Simulation summary

Crystal & Symmetry & Functional & Result \\
\hline
orthorhombic PuGd$_{2}$O$_{6}$ & Immm, orthorhombic & r2SCAN+U & mean net atomic charge of Gd from Bader analysis 2.19 e; mean net atomic charge of Pu from Bader analysis 2.70 e; mean net atomic charge of O from Bader analysis -1.18 e \\
TiV2As3 & Pmc21 & DFT-r2SCAN & mean net atomic charge of Ti from Bader analysis 1.42 e; mean net atomic charge of V from Bader analysis 1.05 e; mean net atomic charge of As from Bader analysis -1.17 e \\